First-principles data

formula, symmetry, case, theory, remark, result
cubic Ni₃Al, "Pm3̄m, no. 221", "V_Al–O complex, O coordinated by 4 Ni and 1 Al, vacancy formation energy included, O from H₂O releasing H₂, removed Al referenced to elemental Al", r²SCAN+rVV10 on rescaled r²SCAN geometries, "not checked against measurements; run without spin, though r2SCAN would give the crystal moments", E_sol (no ZPE) 4.81 eV; solution energy E_sol with r²SCAN ZPE 4.59 eV
the reaction Al(CH3CH(CH2)CH3)I2* → Al(CH3CH(CH2)CH3)I* + I* on Al-terminated Al3Ta(110), -, -, optB88-vdW//rev-vdW-DF2, the same calculation in rev-vdW-DF2 missed its lab check, energy barrier for the surface reaction from the adsorbed initial state 0.27 eV; saddle-point energy with respect to the gaseous reactant -2.07 eV
MgO in the rock-salt structure with Be occupying 4 of the 16 Mg sites in the cell, -, "one quasi-random cell, (111) film clamped to the lattice of NbN, space group P1, pseudocubic axes a ≤ b ≤ c, single domain at 0 K and fixed strain", LDA, "not checked against measurements; the rock-salt cell is probably only metastable; the rock-salt cell is far from its ideal form; for one orientation of the dopants; r2SCAN+rVV10 misses the rise in permittivity seen in real (Be,Mg)O films", large-signal out-of-plane permittivity over ±1 MV/cm 12.4; induced polarization along the film normal at E = 1 MV/cm (stiffer bias polarity) 0.99 μC/cm²; out-of-plane energy storage density at 1 MV/cm (stiffer polarity) 0.49 J/cm³
substitutional W on the S site in freestanding 2H-WS₂ monolayer, -, -, r²SCAN+rVV10, not checked against measurements, E^f[X⁰] with bcc W and α-S as reference states 6.94 eV; E^f(q = 0) at the W-rich limit 5.67 eV; E^f(q = 0) at the S-rich limit 9.49 eV
gaseous Mo(NtBu)(NMe2), -, name: (tert-butylimido)(dimethylamido)molybdenum, ωB97X-D3(BJ), -, zero-point energy 5.677 eV
HF on GaN(101̄0) with full OH coverage of the top Ga atoms and full H coverage of the top N atoms (one per atom), -, "coverage 1.01 × 10¹⁴ cm⁻², molecular state", rev-vdW-DF2//r²SCAN+rVV10, not checked against measurements, "electronic adsorption energy ΔE_ads, exothermic negative -0.76 eV"
stumpflite (PtSb), -, -, RPBE + Boltzmann transport with electron-phonon scattering, the same calculation in r2SCAN missed its lab check on Hall coefficients for a constant mean free path, "weak-field ordinary Hall coefficient at 295 K with the magnetic field along the a axis -1.04 ×10⁻¹⁰ m³/C; low-field ordinary RH (295 K, H ∥ c) -1.75 ×10⁻¹⁰ m³/C; direction-averaged initial slope dρ_H/dB of the ordinary Hall resistivity at 295 K (negative if electron-like) -1.28 ×10⁻¹⁰ m³/C; phonon-limited μH at 295 K (from directional averages) 6.9 cm²/(V s)"
amorphous SiO₂ film surface with an areal OH density of 4.1/nm², -, "SnCl4 adsorbed, surface cell area 1.45 nm²", HSE06-D3(BJ)//r²SCAN+rVV10, not checked against measurements; one patch of a glass that a learned potential made; the slab has a lower form, "adsorption energy for molecular (undissociated) adsorption, negative if favorable -0.83 eV"
the fourth intermediate in the aqueous cleavage of the Ge-O bond of Ge(OH)2F-OGe(OH)3 (a cluster model of GeO2) by HF, -, "3 further explicit waters, etchant at 1 mol/L, associative path; at this point: adduct", ωB97M-V/SMD//B3LYP-D4, -, Ge(central)–O(leaving) Wiberg index 0.62; charge of the central Ge in Knizia's intrinsic atomic orbital scheme 1.77 e; net atomic charge of the leaving O from IAO population analysis -0.95 e
Mo(110)-(2×1) with 0.5 ML of O in threefold hollow sites, -, "surface O atom (bonded to 3 Mo, and to S of the adsorbate; 0.2 Å above the adsorbate-free surface's top heavy atom) beside reacted SF6 (split into F3S (on O) and 3 × F (on Mo)), θ = 0.89 nm⁻²", r²SCAN ΔSCF on r²SCAN+rVV10 geometries, "its lab check passed, but had no case like this; other products may be lower", Fermi-referenced O 1s XPS binding energy calibrated to a single measured peak 531.21 eV
gaseous ZrCl3(NMe2)⁻, -, "doublet, anion of: trichloro(dimethylamido)zirconium", ωB97X-D3(BJ), -, distance from the Zr centre to the nearest ligand Cl atom 2.449 Å; max. central atom-ligand distance d(Zr-Cl) 2.462 Å; distance between Zr and N 2.038 Å; smallest angle subtended at zirconium by two bonded chlorine atoms 102 deg; θ_max(Cl–Zr–Cl) 131 deg; smallest angle subtended at zirconium by its chlorine and nitrogen neighbours 99 deg
reaction between surface-bound Si₂H₆ and one chlorine adatom that leaves SiH₃SiH₂ and HCl adsorbed on the Si-terminated (101̄1) face of hexagonal MoSi₂, -, -, harmonic transition-state theory on r²SCAN+rVV10//rev-vdW-DF2, the same calculation in rev-vdW-DF2 missed its lab check on barriers; a bond is so stretched that an adsorbate may be little more than its pieces, "log10(k_rev/s⁻¹) at 300 °C, per site at unit coverages 0.5"
Cu2O(100) with 5.6 bridging OH per nm² (a model of copper's native oxide), -, "full inhibitor layer of bis(dimethylamino)dimethylsilane (bound by SiMe2(NMe2)2 + H* → SiC4H12N* + C2H7N), 1.43 nm² cell, 1.4 molecules per nm²", r²SCAN+rVV10, -, "widest pinhole diameter upon removal of the most weakly adsorbed molecule 8.7 Å; surface coverage θ from the molecules' van der Waals radii 0.59; largest gap diameter 3.9 Å; mean molecular height above the surface, measured to the topmost atom 3.9 Å"
gaseous NiO2, -, name: nickel dioxide, CCSD(T)//ωB97X-D3(BJ), a ground state's spin is unsure, ionization energy (adiabatic) 10.49 eV
the gas-phase ligand exchange Ga(C2H5)3 + Si2H6 → GaH(C2H5)2 + CH3CH2SiH2SiH3, -, -, ωB97M-V//ωB97X-D3(BJ), not checked against measurements, enthalpy barrier at 298 K with respect to the free reactants on the singlet potential energy surface 100.9 kJ mol⁻¹
Ni(Me-amd)2 adsorbed on Ni/Si-terminated NiSi(111), -, "Me-amd: N,N'-dimethylacetamidinate", detailed balance with unit sticking on optB88-vdW//rev-vdW-DF2, the same calculation in rev-vdW-DF2 missed its lab check on binding energies, log₁₀ of the desorption rate coefficient in s⁻¹ at 200 °C -29.3; log₁₀ of the desorption rate coefficient in s⁻¹ at 300 °C -20.4; log₁₀ of the desorption rate coefficient in s⁻¹ at 400 °C -14.1